Relaxed structures from a DFT study of one CH4 molecule in amorphous TiSi2O6

They can include metastable forms, forms that only their symmetry keeps from distorting, and reference structures, such as a clean host or a free molecule. Many lattices were held, and may come from another functional. Learned potentials proposed many of the starting structures, and made any amorphous part.

A cell of the film with one added CH4 (1 C, 4 H, 72 O, 24 Si and 12 Ti atoms), relaxed in r2SCAN+rVV10:
113
Lattice="11.3747 0.2908 -0.1007 0.285 11.7383 -0.0142 -0.1017 -0.0138 11.7786" pbc="T T T"
O 7.759 3.01 -0.034
H 2.906 1.911 0.095
O 10.321 3.648 0.102
O 2.37 9.412 0.168
Si 0.778 9.777 0.249
O 11.298 8.694 0.268
O 2.357 5.086 0.644
O 4.561 11.049 0.551
O 10.724 6.185 0.679
O 8.696 7.918 0.651
Si 3.896 9.585 0.718
H 1.878 0.661 0.813
O 9.498 1.165 0.753
Si 9.145 2.766 0.762
Ti 6.267 11.604 0.858
Si 10.288 7.694 1.013
O 5.858 1.507 1.641
O 4.2 3.514 1.619
O 6.46 7.529 1.62
O 0.496 10.614 1.596
Si 2.892 4.394 1.987
Ti 10.418 0.396 2.126
O 8.939 3.147 2.319
O 4.009 9.215 2.264
O 7.073 10.837 2.303
Si 5.308 2.749 2.511
Ti 7.989 7.327 2.46
O 1.737 3.428 2.581
O 10.043 7.86 2.627
O 11.347 1.768 2.729
O 6.452 3.791 2.936
O 8.272 5.619 2.857
O 3.31 5.517 3.083
Si 8.008 4.075 3.249
O 9.613 11.417 3.38
Si 1.123 2.316 3.567
Si 4.255 9.771 3.76
Ti 7.86 11.545 3.806
O 4.622 2.224 3.886
O 4.631 11.354 3.859
O 2.226 1.216 4.019
O 8.001 8.106 4.189
O 5.45 8.868 4.357
Si 3.757 1.008 4.489
O 7.274 1.441 4.545
O 2.851 9.605 4.505
Ti 10.192 8.056 4.603
O 0.484 8.446 4.579
O 8.373 3.762 4.801
O 0.458 3.016 4.867
Ti 3.488 5.683 4.88
Si 6.893 8.916 5.096
O 7.412 10.45 5.153
O 10.441 6.421 5.262
Si 1.902 8.595 5.328
O 2.644 4.24 5.534
O 5.181 5.635 5.52
O 2.63 7.157 5.46
Si 7.73 2.534 5.669
O 3.812 1.006 6.104
Si 1.307 3.547 6.142
O 9.688 8.925 6.133
O 6.506 3.132 6.535
O 6.707 8.319 6.578
O 8.778 1.804 6.693
Si 10.707 6.005 6.848
O 1.717 9.279 6.777
O 0.466 4.582 7.021
Ti 5.748 4.732 7.006
O 1.694 2.298 7.076
O 4.301 9.811 7.222
Si 2.863 1.241 7.407
O 9.354 5.556 7.573
O 11.247 7.379 7.561
Si 10.138 8.583 7.669
Si 2.762 10.015 7.758
O 2.457 11.592 7.841
O 4.232 4.322 7.919
Ti 5.709 8.95 7.954
O 6.777 5.649 8.113
Si 8.769 1.52 8.286
O 10.78 9.878 8.372
O 8.886 8.026 8.537
O 3.719 1.817 8.65
O 10.089 0.705 8.775
O 4.718 7.663 8.824
O 7.451 0.685 8.86
Ti 8.302 6.315 8.919
O 6.522 10.188 8.968
O 8.451 2.874 9.131
Si 4.065 3.315 9.172
O 2.632 9.341 9.231
Si 10.448 10.984 9.49
O 5.501 3.199 9.921
Ti 3.474 7.964 10.036
Si 7.437 11.053 10.018
Ti 7.031 2.325 10.198
O 2.924 3.875 10.156
O 9.019 10.666 10.179
O 9.211 5.571 10.33
O 2.478 6.493 10.262
O 7.006 7.279 10.268
O 0.47 4.773 10.505
O 0.225 10.602 10.727
H 2.027 0.689 10.824
Si 2.03 5.037 10.824
O 6.561 0.597 10.988
Si 10.451 5.103 11.23
O 6.943 10.067 11.431
O 4.6 8.509 11.517
H 1.034 1.942 11.614
C 1.908 1.296 11.723
Ti 6.77 8.22 11.663

A cell of the film with one added CH4 (1 C, 4 H, 72 O, 24 Si and 12 Ti atoms), relaxed in r2SCAN+rVV10:
113
Lattice="11.3747 0.2908 -0.1007 0.285 11.7383 -0.0142 -0.1017 -0.0138 11.7786" pbc="T T T"
O 7.698 3.128 0.046
O 10.304 3.768 0.143
O 2.313 9.479 0.206
O 11.242 8.776 0.269
Si 0.733 9.851 0.259
O 4.511 11.081 0.542
O 9.529 1.292 0.608
O 2.609 4.976 0.639
O 10.765 6.273 0.732
O 8.673 7.953 0.673
Si 3.844 9.608 0.709
Si 9.129 2.871 0.761
Ti 6.259 11.467 0.866
Si 10.268 7.766 1.04
O 4.35 3.186 1.585
O 6.441 7.459 1.609
O 0.402 10.702 1.585
Si 3.107 4.192 1.947
Ti 10.325 0.519 2.043
O 6.194 1.253 2.087
O 3.976 9.212 2.248
O 6.893 10.5 2.2
O 8.951 3.142 2.348
O 1.864 3.327 2.512
Ti 7.967 7.326 2.47
Si 5.438 2.602 2.644
O 10.013 7.916 2.649
O 11.337 1.827 2.675
O 8.286 5.618 2.871
O 6.476 3.765 3.019
O 3.59 5.267 3.061
O 9.269 11.622 3.077
Si 8.039 4.079 3.295
Si 1.16 2.291 3.52
Ti 7.549 11.723 3.575
Si 4.24 9.757 3.742
O 4.66 11.338 3.842
O 2.216 1.151 3.991
O 4.614 2.196 3.984
O 7.979 8.101 4.193
O 5.41 8.834 4.352
Si 3.729 0.955 4.508
O 2.83 9.645 4.496
Ti 10.167 8.062 4.614
O 0.463 8.444 4.576
O 7.237 1.472 4.663
O 0.536 3.054 4.806
O 8.41 3.779 4.845
Ti 3.562 5.635 4.838
H 0.507 11.162 4.821
O 7.35 10.537 4.929
Si 6.882 8.996 5.023
H 10.586 1.135 5.146
O 10.411 6.423 5.266
O 2.646 7.133 5.254
Si 1.907 8.57 5.277
C 11.205 11.89 5.46
O 2.688 4.253 5.581
O 5.193 5.689 5.602
H 10.34 11.241 5.596
Si 7.723 2.583 5.73
O 3.746 0.896 6.115
Si 1.332 3.55 6.129
O 9.667 8.94 6.139
O 6.76 8.489 6.548
H 0.353 11.704 6.51
O 6.5 3.204 6.585
O 8.772 1.915 6.784
Si 10.691 5.999 6.846
O 1.756 9.159 6.774
O 0.452 4.573 6.992
O 1.68 2.277 7.057
Ti 5.723 4.767 7.089
O 4.285 9.858 7.22
Si 2.804 1.174 7.41
O 9.343 5.552 7.584
O 11.218 7.377 7.566
Si 10.121 8.594 7.672
Si 2.74 9.964 7.763
Ti 5.736 9.054 7.917
O 2.373 11.535 7.859
O 4.207 4.294 7.977
O 6.774 5.656 8.196
Si 8.772 1.592 8.359
O 10.768 9.891 8.375
O 8.857 8.049 8.534
O 3.709 1.734 8.623
O 10.084 0.736 8.787
O 4.818 7.7 8.776
O 7.447 0.757 8.92
Ti 8.321 6.333 8.939
O 6.518 10.287 8.953
Si 4.04 3.223 9.174
O 2.64 9.258 9.227
O 8.478 2.919 9.254
Si 10.44 11.011 9.487
O 5.468 3.132 9.939
Ti 3.563 7.907 9.99
Si 7.439 11.114 10.03
O 2.863 3.704 10.156
O 2.661 6.377 10.242
O 9.013 10.691 10.181
Ti 7.031 2.358 10.283
O 9.304 5.688 10.34
O 7.006 7.249 10.33
O 0.549 4.837 10.606
O 0.228 10.659 10.711
Si 2.136 4.965 10.847
O 6.604 0.63 11.08
Si 10.507 5.202 11.277
O 6.907 10.077 11.384
O 4.564 8.536 11.512
Ti 6.756 8.214 11.691

A cell of the film with one added CH4 (1 C, 4 H, 72 O, 24 Si and 12 Ti atoms), relaxed in r2SCAN+rVV10:
113
Lattice="11.3747 0.2908 -0.1007 0.285 11.7383 -0.0142 -0.1017 -0.0138 11.7786" pbc="T T T"
O 10.401 3.743 0.003
O 11.334 8.755 0.134
O 2.409 9.452 0.067
Si 0.828 9.826 0.121
O 4.606 11.057 0.404
O 9.628 1.265 0.47
O 2.711 4.957 0.5
O 8.765 7.926 0.536
Si 9.227 2.845 0.623
O 10.859 6.249 0.595
Si 3.94 9.584 0.57
Ti 6.354 11.443 0.729
Si 10.361 7.742 0.903
O 0.504 10.681 1.446
O 4.452 3.171 1.452
O 6.534 7.419 1.469
Si 3.209 4.179 1.811
Ti 10.427 0.497 1.905
O 6.292 1.228 1.946
O 4.072 9.187 2.109
O 6.992 10.474 2.063
O 9.052 3.114 2.21
Ti 8.06 7.296 2.332
O 1.967 3.313 2.377
Si 5.539 2.579 2.507
O 10.105 7.893 2.511
O 0.065 1.517 2.632
O 8.389 5.591 2.735
O 6.579 3.74 2.883
O 3.688 5.259 2.922
O 9.372 11.594 2.94
Si 8.142 4.052 3.159
Si 1.262 2.271 3.38
Ti 7.652 11.693 3.436
Si 4.335 9.732 3.604
O 4.757 11.312 3.704
O 2.318 1.13 3.847
O 4.716 2.171 3.847
O 8.072 8.072 4.055
O 5.504 8.808 4.214
Si 3.829 0.932 4.369
O 0.558 8.418 4.438
O 2.923 9.622 4.355
O 7.336 1.444 4.523
Ti 10.26 8.038 4.475
O 0.635 3.029 4.667
O 8.513 3.75 4.708
Ti 3.659 5.618 4.703
H 0.632 11.161 4.698
O 7.446 10.509 4.79
Si 6.976 8.969 4.886
H 10.644 1.094 4.978
O 10.505 6.399 5.127
O 2.744 7.114 5.126
Si 2 8.55 5.14
C 11.309 11.878 5.323
O 2.786 4.233 5.439
O 5.292 5.667 5.465
H 10.478 11.193 5.481
Si 7.821 2.554 5.591
O 3.843 0.875 5.976
Si 1.43 3.528 5.989
O 9.761 8.917 6
H 0.165 0.013 6.382
O 6.597 3.178 6.444
O 6.853 8.463 6.41
O 8.868 1.887 6.647
O 1.847 9.145 6.635
Si 10.787 5.976 6.707
O 1.781 2.259 6.921
O 0.549 4.551 6.851
Ti 5.822 4.74 6.949
O 4.379 9.835 7.081
Si 2.903 1.154 7.272
O 9.441 5.528 7.447
O 11.315 7.355 7.425
Si 10.217 8.571 7.532
Si 2.834 9.945 7.624
O 2.471 11.517 7.721
O 4.306 4.269 7.839
Ti 5.829 9.028 7.78
O 6.872 5.63 8.057
Si 8.867 1.566 8.222
O 10.864 9.867 8.236
O 8.953 8.025 8.395
O 3.809 1.711 8.487
O 4.91 7.676 8.639
O 10.179 0.712 8.651
O 7.542 0.731 8.782
Ti 8.418 6.309 8.801
O 6.611 10.26 8.816
Si 4.138 3.201 9.037
O 8.572 2.894 9.115
O 2.734 9.238 9.088
Si 10.536 10.986 9.349
O 5.564 3.109 9.805
Ti 3.654 7.886 9.852
Si 7.534 11.087 9.893
O 2.959 3.684 10.017
O 9.108 10.665 10.042
Ti 7.127 2.333 10.146
O 2.752 6.357 10.102
O 9.4 5.663 10.203
O 7.101 7.226 10.19
O 0.645 4.814 10.471
O 0.323 10.633 10.573
Si 2.233 4.944 10.71
O 6.698 0.603 10.942
Si 10.603 5.178 11.14
O 7.001 10.05 11.247
O 4.658 8.513 11.373
Ti 6.849 8.186 11.554
O 7.694 3.086 11.687

A cell of the film with one added CH4 (1 C, 4 H, 72 O, 24 Si and 12 Ti atoms), relaxed in r2SCAN+rVV10:
113
Lattice="11.8276 0.0643 -0.23 0.0642 11.7037 0.0183 -0.2289 0.0183 12.0015" pbc="T T T"
Ti 5.127 7.852 -0.084
Ti 2.202 4.91 0.02
Si 2.803 9.75 0.141
O 10.601 4.514 0.244
O 2.489 11.32 0.323
O 6.616 0.205 0.4
O 6.834 8.203 0.407
Ti 5.319 3.998 0.647
H 9.673 7.654 0.596
O 9.172 0.425 0.933
H 10.404 9.24 0.933
O 4.047 6.995 1.153
H 11.324 7.753 1.264
C 10.331 8.206 1.274
O 6.32 5.339 1.385
O 2.24 1.948 1.542
Si 7.709 0.056 1.605
O 2.548 9.041 1.608
Si 1.986 0.361 1.679
O 2.214 4.558 1.803
O 0.392 0.124 1.885
Ti 10.691 1.113 1.908
O 4.495 3.204 2.035
Ti 10.331 4.536 2.047
Ti 6.91 8.697 2.129
O 7.795 10.275 2.246
Si 3.695 8.112 2.294
H 9.941 8.191 2.291
O 10.785 2.845 2.39
Si 2.895 3.188 2.356
O 8.61 4.818 2.523
O 5.127 8.923 2.451
Si 7.21 5.606 2.732
O 7.371 1.119 2.78
O 7.499 7.196 2.938
O 2.952 11.501 2.911
O 11.39 5.603 3.069
O 10.085 0.479 3.505
O 3.303 7.587 3.765
O 2.673 3.02 3.933
O 5.262 0.132 3.978
O 6.394 5.122 4.044
Si 6.549 1.098 4.175
Si 3.793 11.397 4.283
O 0.657 1.411 4.53
O 6.189 2.605 4.57
O 10.773 8.111 4.562
Ti 11.08 6.31 4.702
O 0.397 10.397 4.818
Ti 11.219 0.321 4.886
O 3.669 9.925 4.919
Si 2.085 1.985 5.018
Si 3.79 8.326 5.14
Si 6.259 4.06 5.248
O 3.112 0.767 5.305
O 9.608 5.485 5.319
O 7.429 0.528 5.415
Si 11.33 9.371 5.399
O 5.344 7.984 5.489
O 10.174 10.411 5.939
O 4.876 4.215 6.091
O 0.536 6.066 6.206
O 7.493 4.269 6.297
O 1.852 2.753 6.385
O 2.906 7.779 6.369
O 6.351 10.158 6.477
O 10.919 1.029 6.68
Si 8.993 4.792 6.652
Si 6.165 8.599 6.743
Si 6.977 11.592 6.832
O 7.58 7.831 6.934
O 0.349 8.72 6.88
O 9.92 3.545 7.088
Ti 1.383 7.321 7.223
O 5.736 0.775 7.477
Ti 10.064 11.375 7.598
Si 4.587 4.349 7.685
O 8.258 11.433 7.801
Si 2.247 2.76 7.937
O 9.047 5.903 7.851
O 3.019 4.191 8.105
O 5.02 5.822 8.069
O 5.34 8.395 8.14
O 3.326 1.598 8.342
Ti 10.873 2.555 8.272
Si 8.243 7.226 8.305
O 5.401 3.181 8.483
Si 4.937 1.618 8.597
O 10.938 10.131 8.563
O 0.85 2.615 8.713
Si 5.497 7.023 8.995
O 1.378 7.26 9.048
O 9.057 8.391 9.046
O 10.227 0.967 9.147
O 7.064 6.803 9.337
O 10.447 3.534 9.746
Si 10.213 9.281 9.743
O 5.284 1.026 10.066
O 4.649 7.044 10.351
O 11.199 8.188 10.396
O 7.88 1.259 10.53
Si 0.945 7.744 10.537
Ti 9.511 0.607 10.848
O 9.679 10.466 10.751
O 1.688 9.116 10.975
Si 6.393 1.329 11.203
Si 11.043 3.43 11.25
O 0.816 3.67 11.433
O 3.699 4.494 11.585
O 1.302 6.551 11.571
O 4.126 9.485 11.739
O 10.669 1.885 11.763
O 6.147 2.8 11.828

A cell of the film with one added CH4 (1 C, 4 H, 72 O, 24 Si and 12 Ti atoms), relaxed in r2SCAN+rVV10:
113
Lattice="11.8276 0.0643 -0.23 0.0642 11.7037 0.0183 -0.2289 0.0183 12.0015" pbc="T T T"
Ti 5.118 7.801 -0.066
Ti 2.183 4.862 0.013
O 10.579 4.493 0.219
Si 2.78 9.69 0.166
O 2.471 11.263 0.331
O 6.599 0.201 0.383
O 6.828 8.182 0.4
Ti 5.314 3.996 0.639
O 9.149 0.436 0.929
O 4.024 6.946 1.165
O 6.311 5.349 1.365
O 2.271 1.909 1.508
Si 7.689 0.045 1.591
O 2.548 9.001 1.646
Si 1.98 0.332 1.674
O 2.197 4.513 1.797
O 0.383 0.124 1.887
Ti 10.681 1.109 1.899
O 4.503 3.198 2.03
Ti 10.321 4.514 2.02
Ti 6.918 8.67 2.12
O 7.792 10.254 2.212
Si 2.901 3.151 2.339
Si 3.693 8.061 2.315
O 10.82 2.839 2.378
O 8.591 4.752 2.493
O 5.135 8.86 2.457
Si 7.219 5.587 2.707
O 7.333 1.089 2.775
O 7.564 7.17 2.897
O 2.931 11.479 2.92
O 11.347 5.645 3.003
O 10.059 0.495 3.501
O 3.312 7.541 3.791
O 2.682 2.962 3.913
O 5.23 0.123 4.001
O 6.396 5.124 4.022
Si 6.523 1.087 4.175
Si 3.764 11.372 4.296
O 0.628 1.413 4.544
O 10.729 8.132 4.511
O 6.177 2.603 4.556
Ti 11.046 6.333 4.648
O 0.362 10.406 4.798
Ti 11.186 0.324 4.888
O 3.641 9.894 4.919
Si 2.068 1.965 5.016
Si 6.254 4.061 5.228
Si 3.773 8.298 5.165
O 3.069 0.729 5.325
O 9.596 5.472 5.269
O 7.41 0.526 5.414
Si 11.295 9.374 5.37
O 5.327 7.984 5.531
O 10.15 10.411 5.938
O 4.871 4.226 6.069
O 0.496 6.081 6.159
O 7.491 4.266 6.275
O 1.854 2.777 6.36
O 2.877 7.743 6.383
O 6.314 10.178 6.502
Si 8.995 4.789 6.615
O 10.904 1.014 6.696
Si 6.158 8.615 6.771
O 0.315 8.713 6.845
Si 6.962 11.607 6.84
O 7.581 7.854 6.932
O 9.922 3.543 7.062
Ti 1.332 7.311 7.216
O 5.739 0.82 7.479
H 3.25 10.715 7.537
Ti 10.054 11.351 7.615
Si 4.572 4.384 7.658
O 9.065 5.911 7.801
O 8.248 11.433 7.802
Si 2.235 2.803 7.914
O 4.997 5.862 8.025
O 2.999 4.24 8.073
Ti 10.862 2.54 8.248
O 5.371 8.409 8.188
O 3.325 1.662 8.33
Si 8.244 7.213 8.287
O 5.391 3.232 8.477
C 2.849 10.405 8.503
Si 4.932 1.667 8.591
H 2.889 9.321 8.588
O 10.915 10.096 8.586
H 1.816 10.748 8.601
O 0.835 2.641 8.682
Si 5.509 7.009 9
O 1.262 7.241 9.047
O 10.226 0.944 9.15
O 9.036 8.371 9.059
O 7.074 6.743 9.309
H 3.448 10.834 9.308
O 10.426 3.508 9.73
Si 10.179 9.26 9.774
O 5.266 1.068 10.061
O 4.673 6.994 10.363
O 7.866 1.255 10.513
O 11.142 8.171 10.473
Si 0.879 7.699 10.559
Ti 9.491 0.593 10.844
O 9.64 10.45 10.77
O 1.647 9.047 11.023
Si 6.386 1.338 11.196
Si 11.024 3.404 11.231
O 0.799 3.625 11.421
O 3.684 4.462 11.575
O 1.258 6.487 11.561
O 4.1 9.424 11.747
O 10.65 1.866 11.758
O 6.162 2.806 11.836

A cell of the film with one added CH4 (1 C, 4 H, 72 O, 24 Si and 12 Ti atoms), relaxed in r2SCAN+rVV10:
113
Lattice="11.8276 0.0643 -0.23 0.0642 11.7037 0.0183 -0.2289 0.0183 12.0015" pbc="T T T"
O 10.476 4.667 0.094
Ti 2.004 5.003 0.085
Si 2.803 9.578 0.145
Ti 5.266 7.644 0.275
O 2.644 11.181 0.332
Ti 5.202 4.413 0.543
O 6.959 8.357 0.509
O 6.527 0.604 0.618
O 9.111 0.602 0.945
O 3.831 6.762 1.262
O 2.61 1.886 1.449
O 6.269 5.734 1.419
Si 2.09 0.362 1.588
O 2.517 8.934 1.638
Si 7.689 0.285 1.72
O 0.465 0.375 1.688
Ti 10.728 1.302 1.767
O 2.045 4.464 1.837
Ti 10.304 4.7 1.905
O 4.539 3.585 1.98
O 10.869 3.035 2.248
Ti 6.969 8.805 2.21
Si 2.978 3.216 2.305
O 5.122 8.604 2.321
O 7.692 10.464 2.279
O 8.571 4.905 2.389
Si 3.585 7.944 2.36
Si 7.247 5.77 2.745
O 11.327 5.904 2.812
O 2.797 11.415 2.94
O 7.475 1.231 3.022
O 7.645 7.333 3.035
O 10.182 0.715 3.405
O 5.111 0.451 3.727
O 2.852 2.941 3.884
O 3.233 7.64 3.898
O 6.499 5.192 4.067
Si 3.786 11.456 4.205
Si 6.454 1.176 4.281
O 10.603 8.395 4.294
Ti 11.071 6.619 4.457
O 0.689 1.634 4.631
O 6.265 2.685 4.79
O 4.04 9.981 4.797
O 0.313 10.58 4.831
Ti 11.214 0.539 4.861
Si 2.193 2.038 5.043
O 9.706 5.657 5.114
Si 3.677 8.465 5.249
O 3.07 0.7 5.324
Si 6.447 4.19 5.337
Si 11.075 9.598 5.262
O 6.958 0.306 5.548
O 9.973 10.688 5.806
O 5.023 7.78 5.876
O 0.52 6.403 5.982
O 7.774 4.357 6.271
O 5.163 4.469 6.309
O 2.5 8.42 6.335
O 2.171 2.857 6.407
Si 9.28 4.929 6.501
O 11.68 8.922 6.593
O 10.916 1.143 6.697
O 6.497 9.709 6.731
O 10.267 3.703 6.853
O 7.507 7.364 6.968
Si 6.108 8.189 7.008
Si 6.815 11.259 6.983
Ti 1.073 7.646 7.209
H 3.803 6.343 7.605
Ti 9.983 11.507 7.582
O 9.482 6.004 7.721
O 8.184 11.453 7.818
O 5.537 11.744 7.842
Si 4.945 4.04 7.864
Si 2.396 2.664 7.99
O 5.597 2.584 8.142
H 2.15 5.968 8.099
Ti 10.952 2.656 8.161
O 3.39 3.907 8.335
Si 8.49 7.148 8.27
O 3.246 1.338 8.409
C 3.059 6.514 8.373
H 2.963 7.589 8.528
O 5.538 7.825 8.508
O 0.928 2.658 8.65
O 10.881 10.356 8.631
Si 4.847 1.239 8.681
O 5.677 5.123 8.773
O 9.097 8.548 8.782
O 0.629 7.543 9.012
O 10.048 1.168 9.074
H 3.332 6.074 9.331
Si 6.019 6.543 9.421
O 7.627 6.604 9.535
O 10.464 3.687 9.593
Si 10.037 9.483 9.732
O 5.114 1.066 10.272
O 7.69 1.518 10.578
Si 0.58 7.862 10.597
O 9.333 10.659 10.637
O 10.909 8.503 10.677
Ti 9.302 0.797 10.76
O 5.306 6.554 10.868
O 1.573 9.087 10.999
Si 10.938 3.562 11.133
Si 6.231 1.595 11.316
O 0.719 3.713 11.434
O 0.987 6.577 11.499
O 3.45 4.604 11.55
O 10.509 2.038 11.656
O 5.955 3.138 11.747
O 4.068 9.084 11.707

A cell of the film with one added CH4 (1 C, 4 H, 72 O, 24 Si and 12 Ti atoms), relaxed in r2SCAN+rVV10:
113
Lattice="11.8276 0.0643 -0.23 0.0642 11.7037 0.0183 -0.2289 0.0183 12.0015" pbc="T T T"
Ti 2.15 4.699 0.033
O 10.595 4.362 0.187
Ti 5.287 7.496 0.206
Si 2.885 9.415 0.231
O 2.603 11.001 0.353
O 6.562 0.26 0.479
O 7.001 8.126 0.495
Ti 5.32 4.047 0.612
O 9.132 0.357 0.956
O 3.911 6.626 1.224
O 6.317 5.486 1.315
O 2.523 1.706 1.412
Si 2.086 0.164 1.627
O 2.605 8.781 1.731
Si 7.736 11.743 1.68
O 0.471 0.079 1.8
O 2.155 4.279 1.804
Ti 10.723 0.982 1.874
O 4.584 3.232 2.03
Ti 10.32 4.387 1.98
Ti 7.023 8.576 2.2
Si 2.992 2.977 2.303
O 7.713 10.253 2.297
O 10.812 2.708 2.362
O 8.568 4.628 2.378
Si 3.681 7.748 2.379
O 5.204 8.424 2.41
Si 7.265 5.543 2.673
O 7.37 1.08 2.871
O 11.362 5.543 2.917
O 2.927 11.313 2.945
O 7.721 7.082 2.97
O 10.121 0.313 3.464
O 2.775 2.698 3.864
O 6.412 5.017 3.949
O 3.345 7.324 3.895
O 5.223 0.06 3.987
Si 6.505 1.028 4.24
Si 3.786 11.221 4.3
O 0.645 1.257 4.536
O 10.73 7.999 4.489
Ti 11.089 6.204 4.58
O 6.138 2.53 4.673
Ti 11.204 0.172 4.887
O 3.738 9.723 4.874
O 0.385 10.243 4.88
Si 2.101 1.776 4.997
O 9.655 5.273 5.139
Si 6.253 4.039 5.228
Si 3.781 8.149 5.24
O 3.058 0.521 5.366
Si 11.26 9.22 5.402
O 7.344 0.407 5.485
O 5.298 7.812 5.714
O 10.111 10.271 5.932
O 4.887 4.305 6.075
O 0.527 5.938 6.104
O 1.903 2.646 6.305
O 7.501 4.281 6.254
O 2.811 7.703 6.443
Si 9.047 4.705 6.533
O 6.208 10.067 6.607
O 10.869 0.882 6.677
O 7.623 7.806 6.947
O 0.198 8.515 6.907
Si 6.156 8.498 6.908
Si 6.903 11.487 6.914
O 9.888 3.418 7.024
Ti 1.286 7.156 7.241
O 5.72 0.72 7.584
O 9.241 5.89 7.644
H 3.342 10.61 7.638
Ti 10.012 11.224 7.604
Si 4.528 4.347 7.661
O 8.211 11.273 7.837
Si 2.214 2.704 7.873
O 2.947 4.155 8.019
Ti 10.823 2.418 8.211
O 4.867 5.803 8.182
Si 8.335 7.089 8.235
O 3.295 1.585 8.362
O 5.353 3.173 8.439
O 5.509 8.26 8.394
H 1.799 10.444 8.518
Si 4.898 1.617 8.641
O 0.795 2.539 8.602
O 10.887 10 8.593
C 2.876 10.262 8.561
H 3.068 9.198 8.694
O 10.167 0.839 9.13
Si 5.647 6.813 9.132
O 1.227 7.072 9.074
O 9.048 8.231 9.105
O 7.212 6.415 9.189
H 3.294 10.802 9.412
O 10.418 3.395 9.699
Si 10.174 9.162 9.796
O 5.217 1.099 10.145
O 7.825 1.195 10.545
O 11.168 8.117 10.511
O 5.043 6.712 10.612
Si 0.872 7.536 10.592
Ti 9.445 0.495 10.833
O 9.61 10.352 10.778
O 1.744 8.805 11.077
Si 11.022 3.269 11.194
Si 6.364 1.355 11.256
O 0.802 3.447 11.396
O 3.649 4.321 11.555
O 1.153 6.289 11.583
O 10.629 1.738 11.725
O 4.195 9.065 11.847
O 6.194 2.858 11.85

A cell of the film with one added CH4 (1 C, 4 H, 72 O, 24 Si and 12 Ti atoms), relaxed in r2SCAN+rVV10:
113
Lattice="11.4199 -0.3749 0.1033 -0.3568 11.3142 0.1828 0.1033 0.1897 11.7594" pbc="T T T"
O 1.433 9.649 0.297
O 0.324 4.136 0.45
O 2.972 7.448 0.398
O 7.246 3.591 0.631
O 4.39 0.821 0.682
O 10.296 7.234 0.788
Si 2.793 8.99 0.848
O 9.45 9.688 0.794
O 6.27 10.855 0.775
O 9.119 1.139 0.975
Si 3.621 2.179 0.971
O 4.628 3.274 1.701
O 5.131 6.015 1.691
O 7.854 6.883 1.76
O 2.39 1.808 1.948
Si 0.626 4.622 1.96
O 2.197 5.139 2.039
Ti 9.188 10.924 2.032
Ti 6.711 2.965 2.194
Ti 9.694 6.632 2.416
Si 6.269 11.02 2.406
O 10.914 5.279 2.549
O 2.796 9.092 2.457
O 6.351 1.253 2.599
Ti 3.806 4.734 2.792
O 0.562 3.327 2.945
Ti 6.681 6.349 2.933
O 10.951 -0.119 2.951
O 5.119 10.109 3.017
O 7.709 10.543 2.974
O 8.371 2.953 3.143
Si 1.883 2.476 3.34
O 6.345 4.372 3.491
O 10.231 7.875 3.614
Si 3.668 9.779 3.636
O 3.093 3.421 3.867
O 8.467 5.775 3.857
O 6.376 7.701 4.094
O 4.292 5.78 4.192
O 2.913 11.065 4.204
Ti 8.006 4.126 4.386
Ti 0.094 0.222 4.52
O 1.518 1.426 4.535
O 4.002 8.717 4.823
Si 10.683 8.05 5.161
O 0.046 9.846 5.185
H 10.998 2.753 5.346
Si 5.461 8.193 5.346
H 1.14 3.979 5.393
O 0.333 7.298 5.525
Ti 3.267 0.626 5.692
O 10.267 0.424 5.774
C 0.131 3.889 5.787
H 11.046 4.475 5.778
Si 4.154 5.745 5.814
O 4.991 0.199 6.011
O 8.231 3.622 6.122
O 2.594 5.98 6.105
O 9.355 8.078 6.119
O 6.196 9.362 6.21
O 5.129 6.938 6.326
O 3.116 2.272 6.524
O 4.673 4.389 6.509
Si 1.436 6.933 6.665
H 0.212 3.623 6.839
Si 5.419 10.454 7.149
O 2.124 10.846 7.056
O 2.109 8.244 7.296
Si 10.086 0.423 7.387
Si 4.12 3.153 7.407
Si 8.732 3.312 7.617
O 9.164 1.732 7.742
O 0.699 6.07 7.802
O 6.851 -0.052 7.879
O 5.343 2.202 7.873
Ti 8.966 8.424 7.858
O 0.091 1.137 8.017
Si 2.649 9.597 7.963
O 4.273 9.663 8.013
O 9.24 10.254 8.039
O 9.785 4.452 8.083
O 10.042 7.13 8.569
O 7.387 7.81 8.553
O 7.522 3.344 8.687
Si 10.708 5.657 8.662
O 3.45 3.738 8.781
Ti 6.517 1.397 8.948
O 2.05 9.668 9.458
Si 0.215 1.491 9.593
O 0.504 3.065 9.891
O 5.412 0.458 10.05
Si 7.346 7.322 10.123
O 11.062 5.271 10.197
O 1.293 0.508 10.274
Si 4.019 3.918 10.28
O 7.594 5.704 10.269
O 10.177 0.783 10.354
O 5.592 3.488 10.357
O 7.667 1.733 10.547
Ti 7.342 3.928 10.534
O 10.988 9.114 10.51
Si 1.017 10.2 10.57
O 3.978 5.458 10.765
O 8.544 8.194 10.78
Si 11.156 3.825 10.883
O 5.929 7.621 10.862
O 9.589 3.288 10.982
Si 9.137 1.698 11.173
O 3.191 3.011 11.339
Si 9.873 8.61 11.59
Si 4.962 11.256 11.745
Ti 4.611 6.778 11.792
O 4.156 9.874 11.869
